Calculated properties

When Ge diffusion along the coincidence interface of Ir(111) with Ti-terminated TiN(111) (matched at 16:13 surface cells, rotated by 13.9°, TiN strained by 0.8% and 0.8%) is calculated with RPBE (remark: the same calculation in r2SCAN missed its lab check; an idealized interface; metastable, as the host can rebuild around the defect), the E_segr vs the solute in its ground-state site in bulk Ir (<0 = bound) is -0.24 eV.